Calculated properties

Compound  System  Functional  Remark  Result
gas-phase reaction SiCl4(NHMe2) → SiCl4 + HNMe2  -  CCSD(T)//PBE0-D3(BJ)  not checked against measurements  ΔH_diss(298 K) of the bond 19.5 kJ mol⁻¹
the gas-phase reaction La(OiPr)3 → La(OiPr)2 + OiPr  -  ωB97M-V//PBE0-D3(BJ)  not checked against measurements  ΔH_diss(298 K) of the bond 458.1 kJ mol⁻¹; reaction free energy at 298 K and 1 bar 406 kJ mol⁻¹; reaction free energy at 500 K and 1 bar 368 kJ mol⁻¹; reaction free energy at 700 K and 1 bar 329 kJ mol⁻¹
gas-phase reaction PCl2(OiPr) → PCl2 + OiPr  -  ωB97M(2)//PBE0-D3(BJ)  not checked against measurements  ΔH_diss(298 K) of the bond 381.4 kJ mol⁻¹
gas-phase reaction V(SMe)4 → V(SMe)3 + SMe  -  PBE0-D3(BJ)  not checked against measurements  ΔH_diss(298 K) of the bond 247.6 kJ mol⁻¹; ΔS of reaction at T = 298 K and p = 1 bar 170 J/(mol K)
gas-phase reaction V(NtBu)Me3 → V(NtBu)Me2 + Me  -  PBE0-D3(BJ)  -  ΔH_diss(298 K) of the bond 233.0 kJ mol⁻¹; ΔS of reaction at T = 298 K and p = 1 bar 159 J/(mol K)
gas-phase reaction SnMe3(OH) → SnMe2(OH) + Me  -  PBE0-D3(BJ)  -  ΔH_diss(298 K) of the bond 278.5 kJ mol⁻¹; ΔS of reaction at T = 298 K and p = 1 bar 156 J/(mol K)
gas-phase reaction GaCl3(PH3) → GaCl3 + PH3  -  ωB97M-V//PBE0-D3(BJ)  this method missed its lab check  ΔH_diss(298 K) of the bond 62.4 kJ mol⁻¹; reaction free energy at 298 K and 1 bar 22 kJ mol⁻¹; reaction free energy at 500 K and 1 bar -7 kJ mol⁻¹; reaction free energy at 700 K and 1 bar -35 kJ mol⁻¹
the gas-phase reaction Ag(dmamp) → Ag + dmamp  dmamp: 1-dimethylamino-2-methyl-2-propoxo  ωB97M(2)//PBE0-D3(BJ)  not checked against measurements  ΔH_diss(298 K) of the bond 228.4 kJ mol⁻¹
gas-phase reaction GaH2Br → GaHBr + H  -  ωB97M-V//PBE0-D3(BJ)  not checked against measurements  ΔH_diss(298 K) of the bond 324.5 kJ mol⁻¹; reaction free energy at 298 K and 1 bar 289 kJ mol⁻¹; reaction free energy at 500 K and 1 bar 263 kJ mol⁻¹; reaction free energy at 700 K and 1 bar 238 kJ mol⁻¹
the gas-phase reaction TeH(hmds) → TeH + hmds  hmds: bis(trimethylsilyl)amido  ωB97M(2)//PBE0-D3(BJ)  not checked against measurements; spin-orbit coupling is treated only roughly  ΔH_diss(298 K) of the bond 237.6 kJ mol⁻¹
gas-phase reaction SiCl3(OSiH3) → SiCl3 + OSiH3  -  CCSD(T)//PBE0-D3(BJ)  not checked against measurements  ΔH_diss(298 K) of the bond 569.4 kJ mol⁻¹
gas-phase reaction GaMe2(hmds) → GaMe2 + hmds  hmds: bis(trimethylsilyl)amido  ωB97M-V//PBE0-D3(BJ)  not checked against measurements  ΔH_diss(298 K) of the bond 404.4 kJ mol⁻¹; reaction free energy at 298 K and 1 bar 340 kJ mol⁻¹; reaction free energy at 500 K and 1 bar 297 kJ mol⁻¹; reaction free energy at 700 K and 1 bar 254 kJ mol⁻¹